We ran DFT (PBEsol) on ordered Mg0.75Cd0.25IrRhAl (P-43m) and found that its energy of mixing from MgIrRhAl and CdIrRhAl in the F-43m structure is 0.329 meV/atom.
When ordered Mg0.5Cd0.5IrRhAl (P-4m2) is calculated with PET-OMat-S (machine-learned potential), the energy of mixing from MgIrRhAl and CdIrRhAl in the F-43m structure is -0.500 meV/atom.